Calculated properties

When AlLuH$_{6}$ (space group R$\bar{3}$m) is calculated with PBEsol+U+SOC (remark: doubtful: differences from other cells or methods may come from unequal k-meshes, smearings or other settings), the computed direct gap E$_{g}$,dir is 2.540 eV.

We ran HSE06+D3 on Bi$_{3}$SbSe$_{2}$Te$_{4}$ (space group Pm) (biaxial ε$_{∥}$ = +1%, (010) plane) and found that its computed band-gap energy is 0.65 eV.

When CoAuO$_{2}$ (space group R$\bar{3}$m) is calculated with BLYP (remark: doubtful: the gap is so narrow that the bands may be crossed or inverted), the computed band-gap energy is 0.11 eV.

We ran PET-MAD-S 1.6 (machine-learned potential) on Sr2MgPd4Sb3 (space group P-4m2) (+3.6% biaxial strain in the (100) plane, other dimensions held) and found that its strain energy per atom is 31.16 meV atom⁻¹ and its ⟨σ$_{∥}$⟩ (tension positive) is 5.696 GPa.